Ba3MoB2O9 in P1 | DFT (PBE) | ΔH$_f$ -2.6 eV atom⁻¹
KNbS2 in P63/mmc | r2SCAN meta-GGA | ΔH$_f$ -1.4 eV atom⁻¹
MnCoS$_2$ in P$\bar{4}$m2 | r2SCAN meta-GGA | ΔH$_f$ -0.8 eV atom⁻¹
RuLaSi$_3$ in I4mm | DFT (PBE) | ΔH$_f$ -0.7 eV atom⁻¹
FeRa$_2$GeO$_6$ in P2$_1$ | r2SCAN meta-GGA | ΔH$_f$ -2.3 eV atom⁻¹
Sn$_4$SrK$_2$ in Cmc2$_1$ | r2SCAN meta-GGA | ΔH$_f$ -0.4 eV atom⁻¹
Mg5Ir2Pt in P4/mmm | r2SCAN meta-GGA | ΔH$_f$ -0.5 eV atom⁻¹
AgSiAsS4 in P21 | r2SCAN meta-GGA | ΔH$_f$ -0.4 eV atom⁻¹
FeBaNa$_2$O$_5$ in P4/nmm | r²SCAN+U | ΔH$_f$ -1.7 eV atom⁻¹
YLiGe in P$\bar{6}$2m, nonmagnetic calculation | r2SCAN meta-GGA | ΔH$_f$ -0.8 eV atom⁻¹
Nb3C14Te6 in P-6 | r²SCAN+rVV10 | ΔH$_f$ -0.2 eV atom⁻¹
Sn$_2$RhCsS$_6$ in C2/m | DFT (PBE) | ΔH$_f$ -0.7 eV atom⁻¹